We ran DFT (LDA) on MgNi₂In in P6₃/mmc, hexagonal (remark: doubtful: it includes the strain energy of another functional's geometry) and found that its energy relative to the Fm-3m structure is 28.99 meV/atom.